[r²SCAN] CaAuIn in P-62m: Drude plasma frequency = 4.45 eV, rms band velocity at the Fermi level = 5.80 ×10⁵ m/s, ρ·λ = 16.2 ×10⁻¹⁶ Ω m², minimum plasma energy ħω_p = 4.01 eV, largest intraband plasma frequency = 5.22 eV, ρλ along the most favorable axis = 12.4 ×10⁻¹⁶ Ω m²
[r²SCAN] Sc6PSe5 in C2/m: Drude plasma frequency = 2.60 eV, rms band velocity at the Fermi level = 3.33 ×10⁵ m/s, ρ·λ = 26.2 ×10⁻¹⁶ Ω m², minimum plasma energy ħω_p = 2.03 eV, largest intraband plasma frequency = 3.09 eV, ρλ along the most favorable axis = 19.5 ×10⁻¹⁶ Ω m²
[r2SCAN+rVV10] Ca3Ir in Cmcm: Drude plasma frequency = 3.15 eV, rms band velocity at the Fermi level = 4.41 ×10⁵ m/s, ρ·λ = 22.6 ×10⁻¹⁶ Ω m², minimum plasma energy ħω_p = 2.93 eV, largest intraband plasma frequency = 3.52 eV, ρλ along the most favorable axis = 18.0 ×10⁻¹⁶ Ω m²
[r²SCAN] Ca3Pd7Ga4 in C2/m: Drude plasma frequency = 3.08 eV, rms band velocity at the Fermi level = 5.07 ×10⁵ m/s, ρ·λ = 28.4 ×10⁻¹⁶ Ω m², minimum plasma energy ħω_p = 2.27 eV, largest intraband plasma frequency = 3.95 eV, ρλ along the most favorable axis = 18.9 ×10⁻¹⁶ Ω m²
[r²SCAN] HoAu3Al7 in R-3c: Drude plasma frequency = 3.55 eV, rms band velocity at the Fermi level = 6.96 ×10⁵ m/s, ρ·λ = 28.6 ×10⁻¹⁶ Ω m², minimum plasma energy ħω_p = 2.13 eV, largest intraband plasma frequency = 4.08 eV, ρλ along the most favorable axis = 22.3 ×10⁻¹⁶ Ω m²
[r2SCAN+rVV10] Sr2PdP in P2_1/m: Drude plasma frequency = 2.03 eV, rms band velocity at the Fermi level = 2.62 ×10⁵ m/s, ρ·λ = 33.5 ×10⁻¹⁶ Ω m², minimum plasma energy ħω_p = 1.19 eV, largest intraband plasma frequency = 2.70 eV, ρλ along the most favorable axis = 20.8 ×10⁻¹⁶ Ω m²
[r²SCAN] MoFe11C4 in P1: Drude plasma frequency = 1.76 eV, rms band velocity at the Fermi level = 1.49 ×10⁵ m/s, ρ·λ = 26.2 ×10⁻¹⁶ Ω m², minimum plasma energy ħω_p = 1.67 eV, largest intraband plasma frequency = 1.83 eV, ρλ along the most favorable axis = 24.6 ×10⁻¹⁶ Ω m²
[r²SCAN] Ac2GaSi in P2_1/m: Drude plasma frequency = 2.74 eV, rms band velocity at the Fermi level = 4.49 ×10⁵ m/s, ρ·λ = 32.1 ×10⁻¹⁶ Ω m², minimum plasma energy ħω_p = 1.81 eV, largest intraband plasma frequency = 3.62 eV, ρλ along the most favorable axis = 19.8 ×10⁻¹⁶ Ω m²
[r²SCAN] Ni3FeTe4 in P-43m: Drude plasma frequency = 2.20 eV, rms band velocity at the Fermi level = 2.63 ×10⁵ m/s, ρ·λ = 29.3 ×10⁻¹⁶ Ω m²
[r²SCAN] La3AgZn2 in P4/mmm: Drude plasma frequency = 3.70 eV, rms band velocity at the Fermi level = 3.93 ×10⁵ m/s, ρ·λ = 16.5 ×10⁻¹⁶ Ω m², minimum plasma energy ħω_p = 3.09 eV, largest intraband plasma frequency = 3.97 eV, ρλ along the most favorable axis = 15.0 ×10⁻¹⁶ Ω m²
[r²SCAN] HfNbMnFe in P4mm: Drude plasma frequency = 3.57 eV, rms band velocity at the Fermi level = 5.38 ×10⁵ m/s, ρ·λ = 21.3 ×10⁻¹⁶ Ω m², minimum plasma energy ħω_p = 2.96 eV, largest intraband plasma frequency = 3.84 eV, ρλ along the most favorable axis = 18.4 ×10⁻¹⁶ Ω m²
[r²SCAN] Pd2AsSe3 in C2/m: Drude plasma frequency = 3.28 eV, rms band velocity at the Fermi level = 4.66 ×10⁵ m/s, ρ·λ = 23.8 ×10⁻¹⁶ Ω m², minimum plasma energy ħω_p = 2.50 eV, largest intraband plasma frequency = 3.64 eV, ρλ along the most favorable axis = 20.3 ×10⁻¹⁶ Ω m²